Calculations on the (100) surface of α-PbO2-type (Pbcn) GeO2 (with H2O at Δμ = -1.5 eV (relative to the free molecule, 0 K), most stable termination located) with r²SCAN+rVV10 (remark: this method missed its lab check) yield a surface energy per unit area of 1.64 J/m^2.

Calculations on the (10-10) surface of hexagonal (P-3m1) La2O3 (with H2O at Δμ = -1.5 eV (relative to the free molecule, 0 K), most stable termination located) with r²SCAN+rVV10 (remark: this method missed its lab check) yield a surface energy per unit area of 1.09 J/m^2.